Simulation summary

When Zn₂₄Hg₇GeSe₃₂ [Cm] is calculated with HSEsol, the V/N is 23.8 Å^3/atom.

We ran LDA on GaSc₃N₂ [P6₃/mmc] and found that its V/N is 13.6 Å^3/atom.